DFT results

Task: estimate the r2SCAN meta-GGA result for TiMo8 (I4/mmm, tetragonal).
Answer: wavelength (dip in reflectance) 410 nm and reflectance (dip in reflectance) 55 %

Task: estimate the r2SCAN meta-GGA result for LaMgPt2Al (I-4m2, tetragonal).
Answer: wavelength (dip in reflectance) 450 nm and reflectance (dip in reflectance) 36 %

Task: estimate the r2SCAN+rVV10 result for SrRhSn (P4/nmm, tetragonal).
Answer: wavelength (dip in reflectance) 500 nm and reflectance (dip in reflectance) 41 %

Task: estimate the r2SCAN meta-GGA result for Mg8Ni2In3 (Cmmm, orthorhombic).
Answer: wavelength (dip in reflectance) 670 nm and reflectance (dip in reflectance) 69 %

Q: What does r2SCAN meta-GGA give for BaIr2GaGe (P4/nmm, tetragonal)?
A: The wavelength (dip in reflectance) is 520 nm and the reflectance (dip in reflectance) is 47 %.

Q: What does r2SCAN+rVV10 give for Ba8Pd3Pt (R-3m, rhombohedral)?
A: The wavelength (dip in reflectance) is 420 nm and the reflectance (dip in reflectance) is 26 %.

Q: What does r2SCAN meta-GGA give for CaNi2Ga (R-3m, rhombohedral)?
A: The wavelength (dip in reflectance) is 550 nm and the reflectance (dip in reflectance) is 46 %.

Task: estimate the r2SCAN meta-GGA result for AlB2-type YB2 (P6/mmm, hexagonal).
Answer: wavelength (dip in reflectance) 430 nm and reflectance (dip in reflectance) 29 %

Q: What does r2SCAN meta-GGA give for Sc3Ru2PdSn3 (P-62m, hexagonal)?
A: The wavelength (dip in reflectance) is 570 nm and the reflectance (dip in reflectance) is 46 %.

Task: estimate the r2SCAN meta-GGA result for Pd2ScO4 (I41/a, tetragonal).
Answer: wavelength (dip in reflectance) 650 nm and reflectance (dip in reflectance) 20 %

Task: estimate the r2SCAN meta-GGA result for La4MgZn2 (R-3m).
Answer: wavelength (dip in reflectance) 690 nm and reflectance (dip in reflectance) 56 %

Q: What does r2SCAN meta-GGA give for Mg6GaSn5 (P2/m, monoclinic)?
A: The wavelength (dip in reflectance) is 700 nm and the reflectance (dip in reflectance) is 68 %.